Calculated properties

## dissociation of adsorbed CH3CH(CH3)OH into adsorbed CH3CH(CH2)OH and H on CO-precovered Ru(0001) (9.8 CO per nm²), supercell area of 1.02 nm²
optB88-vdW//rev-vdW-DF2 results
remark: the same calculation in rev-vdW-DF2 missed its lab check on clean surfaces' barriers
energy barrier for the surface reaction from the adsorbed initial state: 1.15 eV
transition-state energy relative to that on the clean surface, both referenced to the gas phase: 0.23 eV